Relaxed structures from a DFT study of NbAl3 (I4/mmm); D022 structure, in shear on (001) along [110]

They can include metastable forms, forms that only their symmetry keeps from distorting, and reference structures, such as a clean host or a free molecule. Many lattices were held, and may come from another functional.

The crystal (NbAl3), relaxed in r2SCAN with its shear strain held at 1.4% and its other strains free:
{"group": "C2/m", "cell": {"a": 5.419, "b": 5.419, "c": 5.04, "beta": 121.72}, "sites": [["Al", "2b", 0, 0.5, 0], ["Al", "4h", 0, 0.2496, 0.5], ["Nb", "2a", 0, 0, 0]]}

The crystal (NbAl3), relaxed in r2SCAN with its shear strain held at 3.5% and its other strains free:
{"group": "C2/m", "cell": {"a": 5.419, "b": 5.42, "c": 4.996, "beta": 120.82}, "sites": [["Al", "2b", 0, 0.5, 0], ["Al", "4h", 0, 0.249, 0.5], ["Nb", "2a", 0, 0, 0]]}

The crystal (NbAl3), relaxed in r2SCAN with its shear strain held at 7% and its other strains free:
{"group": "C2/m", "cell": {"a": 5.418, "b": 5.421, "c": 4.932, "beta": 119.24}, "sites": [["Al", "2b", 0, 0.5, 0], ["Al", "4h", 0, 0.248, 0.5], ["Nb", "2a", 0, 0, 0]]}

The crystal (NbAl3), relaxed in r2SCAN with its shear strain held at 10.5% and its other strains free:
{"group": "C2/m", "cell": {"a": 5.417, "b": 5.425, "c": 4.879, "beta": 117.57}, "sites": [["Al", "2b", 0, 0.5, 0], ["Al", "4h", 0, 0.2469, 0.5], ["Nb", "2a", 0, 0, 0]]}

The crystal (NbAl3), relaxed in r2SCAN with its shear strain held at 14% and its other strains free:
{"group": "C2/m", "cell": {"a": 5.416, "b": 5.428, "c": 4.837, "beta": 115.83}, "sites": [["Al", "2b", 0, 0.5, 0], ["Al", "4h", 0, 0.246, 0.5], ["Nb", "2a", 0, 0, 0]]}

The crystal (NbAl3), relaxed in r2SCAN with its shear strain held at 17.5% and its other strains free:
{"group": "C2/m", "cell": {"a": 5.416, "b": 5.429, "c": 4.806, "beta": 114.04}, "sites": [["Al", "2b", 0, 0.5, 0], ["Al", "4h", 0, 0.245, 0.5], ["Nb", "2a", 0, 0, 0]]}

The crystal (NbAl3), relaxed in r2SCAN with its shear strain held at 21% and its other strains free:
{"group": "C2/m", "cell": {"a": 5.417, "b": 5.425, "c": 4.789, "beta": 112.19}, "sites": [["Al", "2b", 0, 0.5, 0], ["Al", "4h", 0, 0.2443, 0.5], ["Nb", "2a", 0, 0, 0]]}

The crystal (NbAl3), relaxed in r2SCAN with its shear strain held at 28% and its other strains free:
{"group": "C2/m", "cell": {"a": 5.436, "b": 5.404, "c": 4.785, "beta": 108.49}, "sites": [["Al", "2b", 0, 0.5, 0], ["Al", "4h", 0, 0.2435, 0.5], ["Nb", "2a", 0, 0, 0]]}

The crystal (NbAl3), relaxed in r2SCAN with its shear strain held at 24.5% and its other strains free:
{"group": "C2/m", "cell": {"a": 5.424, "b": 5.416, "c": 4.783, "beta": 110.33}, "sites": [["Al", "2b", 0, 0.5, 0], ["Al", "4h", 0, 0.2438, 0.5], ["Nb", "2a", 0, 0, 0]]}

The crystal (NbAl3), relaxed in PBEsol with its shear strain held at 1.4% and its other strains free:
{"group": "C2/m", "cell": {"a": 5.409, "b": 5.409, "c": 5.037, "beta": 121.67}, "sites": [["Al", "2d", 0, 0.5, 0.5], ["Al", "4g", 0, 0.2496, 0], ["Nb", "2c", 0, 0, 0.5]]}

The crystal (NbAl3), relaxed in PBEsol with its shear strain held at 3.5% and its other strains free:
{"group": "C2/m", "cell": {"a": 5.409, "b": 5.41, "c": 4.993, "beta": 120.77}, "sites": [["Al", "2d", 0, 0.5, 0.5], ["Al", "4g", 0, 0.2489, 0], ["Nb", "2c", 0, 0, 0.5]]}

The crystal (NbAl3), relaxed in PBEsol with its shear strain held at 7% and its other strains free:
{"group": "C2/m", "cell": {"a": 5.409, "b": 5.412, "c": 4.929, "beta": 119.19}, "sites": [["Al", "2d", 0, 0.5, 0.5], ["Al", "4g", 0, 0.2479, 0], ["Nb", "2c", 0, 0, 0.5]]}

The crystal (NbAl3), relaxed in PBEsol with its shear strain held at 10.5% and its other strains free:
{"group": "C2/m", "cell": {"a": 5.408, "b": 5.415, "c": 4.877, "beta": 117.53}, "sites": [["Al", "2d", 0, 0.5, 0.5], ["Al", "4g", 0, 0.2468, 0], ["Nb", "2c", 0, 0, 0.5]]}

The crystal (NbAl3), relaxed in PBEsol with its shear strain held at 14% and its other strains free:
{"group": "C2/m", "cell": {"a": 5.407, "b": 5.419, "c": 4.834, "beta": 115.79}, "sites": [["Al", "2b", 0, 0.5, 0], ["Al", "4h", 0, 0.2458, 0.5], ["Nb", "2a", 0, 0, 0]]}

The crystal (NbAl3), relaxed in PBEsol with its shear strain held at 17.5% and its other strains free:
{"group": "C2/m", "cell": {"a": 5.406, "b": 5.419, "c": 4.805, "beta": 113.99}, "sites": [["Al", "2b", 0, 0.5, 0], ["Al", "4h", 0, 0.2449, 0.5], ["Nb", "2a", 0, 0, 0]]}

The crystal (NbAl3), relaxed in PBEsol with its shear strain held at 21% and its other strains free:
{"group": "C2/m", "cell": {"a": 5.408, "b": 5.416, "c": 4.787, "beta": 112.14}, "sites": [["Al", "2b", 0, 0.5, 0], ["Al", "4h", 0, 0.2442, 0.5], ["Nb", "2a", 0, 0, 0]]}

The crystal (NbAl3), relaxed in PBEsol with its shear strain held at 28% and its other strains free:
{"group": "C2/m", "cell": {"a": 5.425, "b": 5.398, "c": 4.78, "beta": 108.45}, "sites": [["Al", "2b", 0, 0.5, 0], ["Al", "4h", 0, 0.2434, 0.5], ["Nb", "2a", 0, 0, 0]]}

The crystal (NbAl3), relaxed in PBEsol with its shear strain held at 31.5% and its other strains free:
{"group": "C2/m", "cell": {"a": 5.435, "b": 5.39, "c": 4.781, "beta": 106.62}, "sites": [["Al", "2b", 0, 0.5, 0], ["Al", "4h", 0, 0.2433, 0.5], ["Nb", "2a", 0, 0, 0]]}

The crystal (NbAl3), relaxed in PBEsol with its shear strain held at 24.5% and its other strains free:
{"group": "C2/m", "cell": {"a": 5.414, "b": 5.408, "c": 4.78, "beta": 110.29}, "sites": [["Al", "2b", 0, 0.5, 0], ["Al", "4h", 0, 0.2437, 0.5], ["Nb", "2a", 0, 0, 0]]}

The crystal (NbAl3), relaxed in RPBE with its shear strain held at 1.4% and its other strains free:
{"group": "C2/m", "cell": {"a": 5.479, "b": 5.479, "c": 5.101, "beta": 121.68}, "sites": [["Al", "2b", 0, 0.5, 0], ["Al", "4h", 0, 0.2496, 0.5], ["Nb", "2a", 0, 0, 0]]}

The crystal (NbAl3), relaxed in RPBE with its shear strain held at 3.5% and its other strains free:
{"group": "C2/m", "cell": {"a": 5.479, "b": 5.48, "c": 5.057, "beta": 120.78}, "sites": [["Al", "2b", 0, 0.5, 0], ["Al", "4h", 0, 0.2489, 0.5], ["Nb", "2a", 0, 0, 0]]}

The crystal (NbAl3), relaxed in RPBE with its shear strain held at 7% and its other strains free:
{"group": "C2/m", "cell": {"a": 5.479, "b": 5.482, "c": 4.992, "beta": 119.21}, "sites": [["Al", "2b", 0, 0.5, 0], ["Al", "4h", 0, 0.2478, 0.5], ["Nb", "2a", 0, 0, 0]]}

The crystal (NbAl3), relaxed in RPBE with its shear strain held at 10.5% and its other strains free:
{"group": "C2/m", "cell": {"a": 5.48, "b": 5.485, "c": 4.939, "beta": 117.55}, "sites": [["Al", "2b", 0, 0.5, 0], ["Al", "4h", 0, 0.2467, 0.5], ["Nb", "2a", 0, 0, 0]]}

The crystal (NbAl3), relaxed in RPBE with its shear strain held at 14% and its other strains free:
{"group": "C2/m", "cell": {"a": 5.48, "b": 5.489, "c": 4.896, "beta": 115.82}, "sites": [["Al", "2b", 0, 0.5, 0], ["Al", "4h", 0, 0.2456, 0.5], ["Nb", "2a", 0, 0, 0]]}

The crystal (NbAl3), relaxed in RPBE with its shear strain held at 17.5% and its other strains free:
{"group": "C2/m", "cell": {"a": 5.482, "b": 5.489, "c": 4.867, "beta": 114.02}, "sites": [["Al", "2b", 0, 0.5, 0], ["Al", "4h", 0, 0.2446, 0.5], ["Nb", "2a", 0, 0, 0]]}

The crystal (NbAl3), relaxed in RPBE with its shear strain held at 21% and its other strains free:
{"group": "C2/m", "cell": {"a": 5.486, "b": 5.484, "c": 4.851, "beta": 112.19}, "sites": [["Al", "2b", 0, 0.5, 0], ["Al", "4h", 0, 0.2439, 0.5], ["Nb", "2a", 0, 0, 0]]}

The crystal (NbAl3), relaxed in RPBE with its shear strain held at 28% and its other strains free:
{"group": "C2/m", "cell": {"a": 5.509, "b": 5.464, "c": 4.845, "beta": 108.52}, "sites": [["Al", "2b", 0, 0.5, 0], ["Al", "4h", 0, 0.2431, 0.5], ["Nb", "2a", 0, 0, 0]]}

The crystal (NbAl3), relaxed in RPBE with its shear strain held at 31.5% and its other strains free:
{"group": "C2/m", "cell": {"a": 5.521, "b": 5.456, "c": 4.847, "beta": 106.71}, "sites": [["Al", "2b", 0, 0.5, 0], ["Al", "4h", 0, 0.243, 0.5], ["Nb", "2a", 0, 0, 0]]}

The crystal (NbAl3), relaxed in RPBE with its shear strain held at 24.5% and its other strains free:
{"group": "C2/m", "cell": {"a": 5.495, "b": 5.475, "c": 4.845, "beta": 110.34}, "sites": [["Al", "2b", 0, 0.5, 0], ["Al", "4h", 0, 0.2434, 0.5], ["Nb", "2a", 0, 0, 0]]}
